[DFT-r2SCAN] Mg2Ga3Al3 (Pmmm) (remark: metallic, and in good metals electrons carry most of the heat): bulk-to-shear modulus ratio = 2.54, longitudinal elastic wave velocity (vl) = 4.92 km s⁻¹, transverse sound velocity = 2.50 km s⁻¹, average speed of sound = 2.80 km s⁻¹, θD = 322 K, minimum phonon thermal conductivity = 0.82 W/m·K
[r2SCAN with spin–orbit coupling] GaKSb4 (Pnma): r2SCAN band gap with spin-orbit coupling = 0.50 eV
[r2SCAN+rVV10] K3Sc3Se8Zr (R-3m): nearest-neighbour Sc–Se distance = 2.71 angstrom, nearest-neighbour Zr–Se distance = 2.71 angstrom, nearest-neighbour K–Se distance = 3.23 angstrom
[DFT-r2SCAN] Mn3Si2Y (P6/mmm): largest sphere-integrated spin magnetic moment = 3.08 Bohr magnetons
[r2SCAN+rVV10] PdTe2 (C2/m): imaginary part of the dielectric constant due to interband transitions at 0.5 eV = 86, imaginary part of the dielectric constant due to interband transitions at 0.75 eV = 54, imaginary part of the dielectric constant due to interband transitions at 1 eV = 39, imaginary part of the dielectric constant due to interband transitions at 1.25 eV = 34, imaginary part of the dielectric constant due to interband transitions at 1.5 eV = 28, imaginary part of the dielectric constant due to interband transitions at 2 eV = 22
[DFT-r2SCAN] F6ScY (Fm-3m): heat of formation = -4.32 eV atom⁻¹
[r2SCAN+U shifted to the HSE06 gap] CdMnO6Te (P-31c): threshold energy for direct absorption of 1 per micrometer = 3.88 eV, calculated energy difference ΔE (absorption onset minus band gap) = 0.07 eV, threshold energy for direct absorption of 10 per micrometer = 4.10 eV, linear absorption coefficient (direct transitions, 589 nm) = 0.00 per μm, ideal PCE at 0.5 μm absorber thickness (direct transitions only) = 0.1 %
[DFT-r2SCAN] Sn3W(PO4)6 (R3): elastic modulus c11 = 122 GPa, elastic modulus c12 = 16.5 GPa, elastic modulus c13 = 42.0 GPa, elastic modulus c33 = 79.6 GPa, elastic modulus c44 = 44.9 GPa, elastic modulus c14 = -7.7 GPa
[DFT-r2SCAN] Ca2Ni2Sn (Immm): plasma energy ħω_p = 3.91 eV, RMS Fermi velocity = 4.29 ×10⁵ m/s, ρ0 × λ = 15.9 ×10⁻¹⁶ Ω m², minimum plasma energy ħω_p = 1.97 eV, maximum Drude plasma frequency = 5.85 eV, ρλ product along the best axis = 8.13 ×10⁻¹⁶ Ω m²
[DFT-r2SCAN] Cs2O3S (P-3m1): mh* (ab plane) = 6.7 m0, m*h,∥c = 1.7 m0
[DFT-r2SCAN] In4Pt4Sr3 (Immm): imaginary part of the dielectric constant due to interband transitions at 3 eV = 10, imaginary part of the dielectric constant due to interband transitions at 5 eV = 4.1
[DFT-r2SCAN] PdRh2Sc4Sn (R-3m), 119Sn Mössbauer effect: chemical isomer shift of tin relative to SnO2 or CaSnO3 = 1.88 mm/s, quadrupole splitting (QS) at the Sn site = -0.02 mm/s, EFG tensor eigenvalue Vzz for Sn = 0.23 ×10²¹ V/m², tin electric field gradient (EFG) asymmetry parameter = 0.00
[r2SCAN+rVV10] Au2Bi3Sr2 (C2/m): real part of the dielectric constant at a wavelength of 633 nm = -4.6, optical dielectric constant (imaginary part, 633 nm) = 18
[r2SCAN shifted to the HSE06 gap] Sc3AlO6 (Cmc21): threshold energy for direct absorption of 1 per micrometer = 6.14 eV, calculated energy difference ΔE (absorption onset minus band gap) = 0.15 eV, threshold energy for direct absorption of 10 per micrometer = 6.34 eV, linear absorption coefficient (direct transitions, 589 nm) = 0.00 per μm, ideal PCE at 0.5 μm absorber thickness (direct transitions only) = 0.0 %
[DFT-r2SCAN] Cr2GeS6V (R3): heat of formation = -0.85 eV atom⁻¹
[r2SCAN shifted to the HSE06 gap] CoLaN3 (P-1): 589 nm refractive index along an indicatrix axis inclined at 42° to b = 2.85, real part of the refractive index at 589 nm with the electric field 32° off the a axis = 3.19, refractive index at 589 nm at 36° to the c axis = 4.83
[DFT-r2SCAN] As2ScTi3 (I4mm): magnetic moment = 0.00 μ_B/atom
[DFT-r2SCAN] Al3AuBa (Cmcm): average Bader volume per Ba atom = 25.6 Å3, average Bader volume per Au atom = 35.0 Å3, average Bader volume per Al atom = 17.9 Å3
[r2SCAN+rVV10] Ba12FeS20Si3 (Pm): elastic modulus c11 = 73.0 GPa, elastic modulus c12 = 34.2 GPa, elastic modulus c13 = 25.8 GPa, elastic modulus c22 = 96.7 GPa, elastic modulus c23 = 28.3 GPa, elastic modulus c33 = 73.4 GPa
[DFT-r2SCAN] Cu3Ge2Sr (C2/m): average Bader volume per Sr atom = 19.1 Å3, average Bader volume per Cu atom = 14.3 Å3, average Bader volume per Ge atom = 22.0 Å3
[r2SCAN with spin–orbit coupling] Bi7Ti4TaO21 (C2): spin splitting of the valence band = 1 meV, spin splitting ΔCB = 0.00 meV, spin-splitting strength α in the conduction band = 0.05 eV Å
[DFT-r2SCAN] Ac2F8Ge (C2): ΔE(VB1–VB2) = 1.76 eV
[r2SCAN shifted to the HSE06 gap] F6InLiZn (P42nm): RI at 589 nm (polarization ⊥ c) = 1.47, c-axis refractive index at 589 nm = 1.50
[DFT-r2SCAN] magnesium metastannate (Pnma): calculated electronic band gap = 3.04 eV; vs expt.: MgSnO3 (phase not stated): optical gap 3.38 eV (film, direct allowed, spray-deposited from 1:1 Mg:Sn solution, annealed at 500 C, Tauc plot)